Calculated properties

With r2SCAN, we obtain for an O atom (bonded to 1 In, 1 Ga and 2 Zn; 2.79 Å from the defect) at interstitial H (charge -1; as H on metal; nearest metals Zn at 1.7 Å, Zn at 2.0 Å, In at 2.4 Å, In at 2.8 Å and Ga at 3.6 Å) in a-InGaZnO (In:Ga:Zn = 2:3:1) (remark: not checked against measurements; a learned potential made the glass; usually not the lowest form at this charge; includes a lasting rearrangement of the glass; without the cell's charged background, about 0.2 eV higher per unit of positive charge; with the core hole its sign may differ) an O 1s BE shift (initial state only) vs. mean O BE of the defect-free film of -0.02 eV and an initial-state ΔBE(O 1s) vs. the same atom without the defect of -0.12 eV.
With r2SCAN, we obtain for an O atom (bonded to 1 In and 2 Zn; 3.13 Å from the defect) at an O vacancy holding one H (charge -1; as H on metal; the missing O was bonded to 2 In, 1 Ga and 1 Zn; nearest metals In at 1.7 Å, Ga at 1.8 Å, Zn at 2.3 Å, In at 2.5 Å and Zn at 3.8 Å) in a-InGaZnO (In:Ga:Zn = 4:1:1) (remark: not checked against measurements; a learned potential made the glass; metals trap two of the electrons, and in HSE06 such forms are almost never as stable as charge +1; without the cell's charged background, about 0.2 eV higher per unit of positive charge; with the core hole its sign may differ) an O 1s BE shift (initial state only) vs. mean O BE of the defect-free film of -0.55 eV and an initial-state ΔBE(O 1s) vs. the same atom without the defect of 0.09 eV.
Calculations on an O atom (bonded to 2 In and 1 Zn; to 2 In and 2 Zn without the defect; 1.51 Å from the defect) at interstitial H (charge -1; as a hydroxyl; nearest metals Zn at 2.2 Å, Zn at 2.4 Å, In at 2.5 Å, Zn at 2.7 Å and In at 2.7 Å) in a-InGaZnO (In:Ga:Zn = 5:1:6) with r2SCAN (remark: not checked against measurements; a learned potential made the glass; it may ionize in a larger cell; metals trap two of the electrons, and in HSE06 such forms are almost never as stable as charge +1; without the cell's charged background, about 0.2 eV higher per unit of positive charge; with the core hole its sign may differ) yield an O 1s BE shift (initial state only) vs. mean O BE of the defect-free film of 0.26 eV and an initial-state ΔBE(O 1s) vs. the same atom without the defect of 0.18 eV.
With r2SCAN, we obtain for an O atom (bonded to 4 Zn; 2.81 Å from the defect) at an O vacancy (charge 0; the missing O was bonded to 1 Ga and 3 Zn; nearest metals Zn at 1.5 Å, Zn at 1.6 Å, Zn at 1.6 Å, Ga at 2.6 Å and Zn at 3.2 Å) in non-crystalline Ga-Zn oxide of metal composition Ga:Zn = 1:5 (remark: not checked against measurements; a learned potential made the glass; with the core hole its sign may differ) an O 1s BE shift (initial state only) vs. mean O BE of the defect-free film of -0.22 eV and an initial-state ΔBE(O 1s) vs. the same atom without the defect of 0.05 eV.
With r2SCAN, we obtain for an O atom (neighbours Ga at 1.85 Å (which has 4 O), Ga at 1.90 Å (4 O), Ga at 1.94 Å (3 O); 2.88 Å from the defect) at an O vacancy (charge 0; the missing O was bonded to 2 Ga and 1 Zn; nearest metals Ga at 1.6 Å, Ga at 1.7 Å, Zn at 2.6 Å, Ga at 3.0 Å and Ga at 3.3 Å) in non-crystalline Ga-Zn oxide of metal composition Ga:Zn = 5:1 (remark: not checked against measurements; a learned potential made the glass; with the core hole its sign may differ) an O 1s BE shift (initial state only) vs. mean O BE of the defect-free film of 0.52 eV and an initial-state ΔBE(O 1s) vs. the same atom without the defect of -0.37 eV.
Calculations on an O atom (bonded to 1 In, 1 Ga and 1 Zn; 2.43 Å from the defect) at interstitial H (charge -1; as H on metal; nearest metals In at 1.8 Å, In at 2.0 Å, Ga at 3.2 Å, Zn at 3.3 Å and Ga at 3.5 Å) in a-InGaZnO (In:Ga:Zn = 3:1:1) with r2SCAN (remark: not checked against measurements; a learned potential made the glass; usually not the lowest form at this charge; without the cell's charged background, about 0.2 eV higher per unit of positive charge; with the core hole its sign may differ) yield an O 1s BE shift (initial state only) vs. mean O BE of the defect-free film of -0.27 eV and an initial-state ΔBE(O 1s) vs. the same atom without the defect of -0.27 eV.
Calculations on an O atom (bonded to 2 In and 2 Zn; 3.22 Å from the defect) at an O vacancy holding one H (charge +1; as H on metal; the missing O was bonded to 1 In, 1 Ga and 1 Zn; nearest metals Ga at 1.7 Å, Zn at 1.8 Å, In at 2.3 Å, Zn at 3.4 Å and In at 3.5 Å) in a-InGaZnO (In:Ga:Zn = 5:1:3) with r2SCAN (remark: not checked against measurements; a learned potential made the glass; without the cell's charged background, about 0.2 eV higher per unit of positive charge; with the core hole its sign may differ) yield an O 1s BE shift (initial state only) vs. mean O BE of the defect-free film of -0.10 eV and an initial-state ΔBE(O 1s) vs. the same atom without the defect of 0.17 eV.
Calculations on an O atom (bonded to 4 In; 3.90 Å from the defect) at an O vacancy holding two H (charge +2; as one H on metal and a hydroxyl; the missing O was bonded to 3 In and 1 Zn; nearest metals Zn at 1.8 Å, In at 2.2 Å, In at 2.3 Å, In at 2.8 Å and In at 3.0 Å) in non-crystalline In-Zn oxide of metal composition In:Zn = 1:1 with r2SCAN (remark: not checked against measurements; a learned potential made the glass; without the cell's charged background, about 0.2 eV higher per unit of positive charge; with the core hole its sign may differ) yield an O 1s BE shift (initial state only) vs. mean O BE of the defect-free film of -0.02 eV and an initial-state ΔBE(O 1s) vs. the same atom without the defect of 0.09 eV.